{"compound": "La2MgAg", "space_group": "P4/mmm", "method": "r²SCAN", "C_abs/V of a small sphere in water (400–700 nm) [μm²/μm³]": 23, "C_abs/V of a small sphere in water (700–1350 nm) [μm²/μm³]": 5.7}
{"compound": "tetragonal TaW6Mo", "space_group": "P4/mmm, tetragonal", "method": "r²SCAN", "C_abs/V of a small sphere in water (400–700 nm) [μm²/μm³]": 11, "C_abs/V of a small sphere in water (700–1350 nm) [μm²/μm³]": 4.6}
{"compound": "tetragonal Sr2InSn", "space_group": "P4/mmm, tetragonal", "method": "r²SCAN", "C_abs/V of a small sphere in water (400–700 nm) [μm²/μm³]": 31, "C_abs/V of a small sphere in water (700–1350 nm) [μm²/μm³]": 5.8}
{"compound": "tetragonal CaRhAlSi2", "space_group": "I-4m2, tetragonal", "method": "r²SCAN", "C_abs/V of a small sphere in water (400–700 nm) [μm²/μm³]": 15, "C_abs/V of a small sphere in water (700–1350 nm) [μm²/μm³]": 6.8}
{"compound": "tetragonal Ti6MoPd", "space_group": "I4/mmm, tetragonal", "method": "r²SCAN", "C_abs/V of a small sphere in water (400–700 nm) [μm²/μm³]": 12, "C_abs/V of a small sphere in water (700–1350 nm) [μm²/μm³]": 4.5}
{"compound": "monoclinic Y2CuZn2", "space_group": "C2/m, monoclinic", "method": "r²SCAN", "C_abs/V of a small sphere in water (400–700 nm) [μm²/μm³]": 26, "C_abs/V of a small sphere in water (700–1350 nm) [μm²/μm³]": 5.2}
{"compound": "NbWPd6", "space_group": "Pmm2", "method": "r²SCAN", "C_abs/V of a small sphere in water (400–700 nm) [μm²/μm³]": 8.0, "C_abs/V of a small sphere in water (700–1350 nm) [μm²/μm³]": 2.9}
{"compound": "monoclinic Ca3Zn4Sn2", "space_group": "C2/m, monoclinic", "method": "r²SCAN", "C_abs/V of a small sphere in water (400–700 nm) [μm²/μm³]": 21, "C_abs/V of a small sphere in water (700–1350 nm) [μm²/μm³]": 3.3}
{"compound": "trigonal RhPt2", "space_group": "P-3m1, trigonal", "method": "r²SCAN", "C_abs/V of a small sphere in water (400–700 nm) [μm²/μm³]": 9.7, "C_abs/V of a small sphere in water (700–1350 nm) [μm²/μm³]": 1.6}
{"compound": "orthorhombic Zr6Zn5Ga", "space_group": "Immm, orthorhombic", "method": "r²SCAN", "C_abs/V of a small sphere in water (400–700 nm) [μm²/μm³]": 13, "C_abs/V of a small sphere in water (700–1350 nm) [μm²/μm³]": 4.1}
{"compound": "Sc6P5S", "space_group": "C2/m", "method": "r²SCAN", "C_abs/V of a small sphere in water (400–700 nm) [μm²/μm³]": 12, "C_abs/V of a small sphere in water (700–1350 nm) [μm²/μm³]": 4.8}
{"compound": "Sc4InC2Bi", "space_group": "P-6m2", "method": "r²SCAN", "C_abs/V of a small sphere in water (400–700 nm) [μm²/μm³]": 19, "C_abs/V of a small sphere in water (700–1350 nm) [μm²/μm³]": 5.9}
{"compound": "TiNbNi", "space_group": "Fmmm", "method": "r²SCAN", "C_abs/V of a small sphere in water (400–700 nm) [μm²/μm³]": 12, "C_abs/V of a small sphere in water (700–1350 nm) [μm²/μm³]": 3.3}
{"compound": "hexagonal Zr6MoSb2", "space_group": "P-62m, hexagonal", "method": "r²SCAN", "C_abs/V of a small sphere in water (400–700 nm) [μm²/μm³]": 14, "C_abs/V of a small sphere in water (700–1350 nm) [μm²/μm³]": 4.7}
{"compound": "orthorhombic V2FeRh3", "space_group": "Cmmm, orthorhombic", "method": "r²SCAN", "C_abs/V of a small sphere in water (400–700 nm) [μm²/μm³]": 7.9, "C_abs/V of a small sphere in water (700–1350 nm) [μm²/μm³]": 2.7}
{"compound": "tetragonal La2YZrO", "space_group": "P4/mmm, tetragonal", "method": "r2SCAN+rVV10", "C_abs/V of a small sphere in water (400–700 nm) [μm²/μm³]": 19, "C_abs/V of a small sphere in water (700–1350 nm) [μm²/μm³]": 4.1}